DFT results

aqueous cleavage of the Si-O bond of Si(OSi(OH)3)(OH)2-OSi(OH)3 (a cluster model of SiO2) by OH⁻, 3 additional explicit water molecules, 1 M etchant, associative mechanism
functional: ωB97M-V/SMD//B3LYP-D4
remark: this method missed its lab check
Gibbs energy of the reactant complex relative to the separated reactants (25 °C): -41.6 kJ/mol
Gibbs energy of the first transition state relative to the separated reactants (Si-O forms and H transfer, 25 °C): 7.8 kJ/mol
Gibbs energy of the intermediate relative to the separated reactants (adduct, 25 °C): -10.3 kJ/mol
Gibbs energy of the second transition state relative to the separated reactants (Si-O breaks, 25 °C): 9.3 kJ/mol
Gibbs energy of the product complex relative to the separated reactants (25 °C): -25.9 kJ/mol

Al-O bond breaking by acid hydrolysis (H₃O⁺, aqueous) in the Al(OH)₂(H₂O)-OAl(OH)₂(H₂O) cluster model of Al₂O₃, 3 more waters included explicitly, 1 mol dm⁻³ etchant, proceeds by hydrolysis
functional: LC-ωPBE-D3(BJ)/SMD//B3LYP-D4
remark: this method missed its lab check; includes the metal's uptake of water; the metal may hold too few waters; forms with a further bridge, which can be much lower, were left out
Gibbs energy of the reactant complex relative to the separated reactants (25 °C): -41.6 kJ/mol
Gibbs energy of the transition state relative to the separated reactants (Al-O breaks, 25 °C): 11.8 kJ/mol
Gibbs energy of the product complex relative to the separated reactants (25 °C): -4.2 kJ/mol

Si-O bond breaking by acid hydrolysis (H₃O⁺, aqueous) in the Si(OH)₃-OSi(OH)₃ cluster model of SiO₂, 3 additional explicit water molecules, 1 M etchant, associative mechanism
functional: ωB97M-V/SMD//B3LYP-D4
remark: this method missed its lab check; probably too high, as the hydronium must stay beside the bond
Gibbs energy of the reactant complex relative to the separated reactants (25 °C): 24.1 kJ/mol
Gibbs energy of the first transition state relative to the separated reactants (Si-O forms and H transfer, 25 °C): 86.7 kJ/mol
Gibbs energy of the intermediate relative to the separated reactants (adduct, 25 °C): 80.7 kJ/mol
Gibbs energy of the second transition state relative to the separated reactants (Si-O breaks and H transfer, 25 °C): 85.2 kJ/mol
Gibbs energy of the product complex relative to the separated reactants (25 °C): 47.0 kJ/mol

HF-induced Si–O bond scission in Si(OSiH₃)₂(CH₃)–OSiH₃ (low-k OSG cluster model) in water, 3 additional explicit water molecules, 1 M etchant, associative mechanism
functional: ωB97M-V/C-PCM//B3LYP-D4
remark: this method missed its lab check
Gibbs energy of the reactant complex relative to the separated reactants (25 °C): 35.7 kJ/mol
Gibbs energy of the first transition state relative to the separated reactants (Si-F forms and 2 H transfers, 25 °C): 84.5 kJ/mol
Gibbs energy of the intermediate relative to the separated reactants (adduct, 25 °C): 79.6 kJ/mol
Gibbs energy of the product complex relative to the separated reactants (25 °C): 30.8 kJ/mol

reaction of the OH⁻ anion with SiF₃–OSi(OH)F₂ (model compound for SiO₂) that cleaves the Si–O linkage in water, 3 additional explicit water molecules, 1 M etchant, associative mechanism
functional: LC-ωPBE-D3(BJ)/SMD//B3LYP-D4
remark: this method missed its lab check
Gibbs energy of the reactant complex relative to the separated reactants (25 °C): -43.1 kJ/mol
Gibbs energy of the first intermediate relative to the separated reactants (adduct, 25 °C): -56.6 kJ/mol
Gibbs energy of the second transition state relative to the separated reactants (3 H transfers, 25 °C): -54.9 kJ/mol
Gibbs energy of the second intermediate relative to the separated reactants (adduct, 25 °C): -99.6 kJ/mol
Gibbs energy of the third transition state relative to the separated reactants (Si-O forms, 25 °C): -66.5 kJ/mol
Gibbs energy of the third intermediate relative to the separated reactants (adduct, 25 °C): -74.3 kJ/mol

the aqueous oxidation of the Ga-As bond of Ga(OH)2(H2O)-AsH2 (a cluster model of GaAs) by Br2, 3 further explicit waters, etchant at 1 mol/L, multistep oxidation
functional: PBE0-D3(BJ)/SMD//B3LYP-D4
remark: this method missed its lab check; includes the metal's uptake of water; the metal may hold too few waters
Gibbs energy of the reactant complex relative to the separated reactants (25 °C): 0.3 kJ/mol
Gibbs energy of the first intermediate relative to the separated reactants (with the bond whole and no new group other than water on the metal after the oxidant has split, 25 °C): -139.8 kJ/mol
Gibbs energy of the second intermediate relative to the separated reactants (with the bond whole and no new group other than water on the metal after the oxidant has split, 25 °C): -171.5 kJ/mol
Gibbs energy of the third transition state relative to the separated reactants (Ga-Br forms, Ga-As breaks and As-Br breaks, 25 °C): -157.2 kJ/mol
Gibbs energy of the product complex relative to the separated reactants (25 °C): -234.7 kJ/mol

HCl attack on an Al(OH)₂(H₂O)-OAl(OH)₂(H₂O) cluster representing Al₂O₃ with Al–O bond rupture in aqueous medium, 3 more waters included explicitly, 1 mol dm⁻³ etchant with its components already associated, metal first takes up the new ligand
functional: ωB97M-V/C-PCM//B3LYP-D4
remark: this method missed its lab check; includes the metal's uptake of water; the metal may hold too few waters; forms with a further bridge, which can be much lower, were left out
Gibbs energy of the reactant complex relative to the separated reactants (25 °C): -73.5 kJ/mol
Gibbs energy of the first transition state relative to the separated reactants (Al-Cl forms, 25 °C): -26.5 kJ/mol
Gibbs energy of the intermediate relative to the separated reactants (with the bond whole and a new group other than water on the metal, 25 °C): -59.2 kJ/mol
Gibbs energy of the second transition state relative to the separated reactants (Al-O breaks, 25 °C): -13.2 kJ/mol
Gibbs energy of the product complex relative to the separated reactants (25 °C): -29.9 kJ/mol

aqueous-phase silicon–oxygen bond scission by F⁻ in silicon oxynitride modeled as the Si(NHSiH₃)(OSiH₃)(OH)-OSiH₃ cluster, 3 additional explicit water molecules, 1 M etchant, associative mechanism
functional: r2SCAN-D4/SMD//B3LYP-D4
remark: this method missed its lab check
Gibbs energy of the reactant complex relative to the separated reactants (25 °C): 16.9 kJ/mol
Gibbs energy of the first transition state relative to the separated reactants (Si-F forms, 25 °C): 31.3 kJ/mol
Gibbs energy of the intermediate relative to the separated reactants (adduct, 25 °C): 19.1 kJ/mol
Gibbs energy of the second transition state relative to the separated reactants (Si-O breaks, 25 °C): 57.5 kJ/mol
Gibbs energy of the product complex relative to the separated reactants (25 °C): 25.6 kJ/mol

the aqueous cleavage of the Si-Si bond of SiH(OH)-SiH2 in the ring SiH(OH)(SiH2)4 (a cluster model of amorphous silicon) by F⁻, 3 further explicit waters, etchant at 1 mol/L, associative path
functional: LC-ωPBE-D3(BJ)/SMD//B3LYP-D4
remark: this method missed its lab check
Gibbs energy of the reactant complex relative to the separated reactants (25 °C): 26.1 kJ/mol
Gibbs energy of the first transition state relative to the separated reactants (Si-F forms, 25 °C): 41.2 kJ/mol
Gibbs energy of the first intermediate relative to the separated reactants (adduct, 25 °C): 36.5 kJ/mol
Gibbs energy of the second transition state relative to the separated reactants (Si-Si breaks, 25 °C): 61.7 kJ/mol
Gibbs energy of the second intermediate relative to the separated reactants (with the bond broken and a new group on the center, 25 °C): 54.7 kJ/mol
Gibbs energy of the third transition state relative to the separated reactants (H transfer, 25 °C): 50.8 kJ/mol

H₃O⁺-assisted cleavage of the Si–N bond by HF in water for the Si(OH)₃-N(CH₃)₂ cluster model of SiCN, associative mechanism, 3 additional explicit waters, preformed etchant complex at 1 mol/L
functional: r2SCAN-D4/SMD//B3LYP-D4
remark: this method missed its lab check
Gibbs energy of the reactant complex relative to the separated reactants (25 °C): -44.9 kJ/mol
Gibbs energy of the first transition state relative to the separated reactants (Si-F forms and H transfer, 25 °C): -23.1 kJ/mol
Gibbs energy of the intermediate relative to the separated reactants (adduct, 25 °C): -70.9 kJ/mol
Gibbs energy of the second transition state relative to the separated reactants (Si-N breaks and H transfer, 25 °C): -40.0 kJ/mol
Gibbs energy of the product complex relative to the separated reactants (25 °C): -130.4 kJ/mol

the aqueous cleavage of the In-O bond of In(OH)2(H2O)-OGa(OH)2(H2O) (a cluster model of an oxide of In, Ga, Zn or Sn, such as IGZO or ITO) by HCl, 3 further explicit waters, etchant at 1 mol/L, its parts already together, a path on which the metal first binds the new group
functional: ωB97M-V/SMD//B3LYP-D4
remark: this method missed its lab check; includes the metal's uptake of water; the metal may hold too few waters; forms with a further bridge, which can be much lower, were left out
Gibbs energy of the reactant complex relative to the separated reactants (25 °C): -97.4 kJ/mol
Gibbs energy of the first transition state relative to the separated reactants (In-Cl forms, 25 °C): -58.8 kJ/mol
Gibbs energy of the intermediate relative to the separated reactants (with the bond whole and a new group other than water on the metal, 25 °C): -113.6 kJ/mol
Gibbs energy of the second transition state relative to the separated reactants (In-O breaks, 25 °C): -76.7 kJ/mol
Gibbs energy of the product complex relative to the separated reactants (25 °C): -81.3 kJ/mol

aqueous cleavage of the Si-H bond of SiH-H on an edge of a ten-atom cage cut from silicon and capped with H, as on a (100) face (a cluster model of silicon) by water, extra explicit H2O: 3, medium: pure water, mechanism: direct with no adduct
functional: ωB97M-V/C-PCM//B3LYP-D4
remark: this method missed its lab check
Gibbs energy of the reactant complex relative to the separated reactants (25 °C): 29.8 kJ/mol
Gibbs energy of the transition state relative to the separated reactants (Si-O forms, Si-H breaks and 4 H transfers, 25 °C): 144.4 kJ/mol
Gibbs energy of the product complex relative to the separated reactants (25 °C): -29.6 kJ/mol